Calculated properties

compound & space group & theory & shear modulus [GPa] & Young's modulus [GPa] \\
\hline
hafnium vanadium carbide HfV$_2$C$_2$ & R-3m & r2SCAN meta-GGA & 115 & 294 \\
tin sulfide SnS$_2$ & Pnma & r²SCAN+rVV10 & 26 & 67 \\
Hg5Cd5Te2S8 & P-4 & r²SCAN+rVV10 & 14 & 40 \\
zinc thorium nitride ZnTh$_2$N$_2$ & I4/mmm & r2SCAN meta-GGA & 31 & 82 \\
Ba4P2S & Pnma & r²SCAN+rVV10 & 15 & 40 \\
Ti$_{12}$CsB$_6$O$_6$N$_6$ & P-62m & r²SCAN+rVV10 & 63 & 163 \\
zinc-blende BeS & F-43m & r2SCAN meta-GGA & 69 & 168 \\
magnesium vanadium oxide MgVO$_3$ & P-1 & r2SCAN meta-GGA & 89 & 228 \\